Computed values

Formula	Space group	System	Functional	Remark	Result
HfSnS2Se2	-	two-dimensional structure, -3% in-plane uniaxial strain perpendicular to the shortest lattice vector	hybrid DFT (HSE06)	doubtful	electron affinity χ 6.0 eV
ordered CdS0.2Se0.8	R3m, no. 160	-	DFT (PBE)	-	CBM effective mass 0.07 m₀
Hg2Zn2V2O9	P-3c1, no. 165	-	PBE+U	-	calculated band gap on the k-point mesh, which may exceed the true gap (0 if below 0.1 eV) 0.49 eV
lanthanum yttriate (LaYO3)	P3m1, no. 156	(0001)-plane biaxial strain: -1.2%	DFT (PBE)	-	cell volume per atom 15 A^3/atom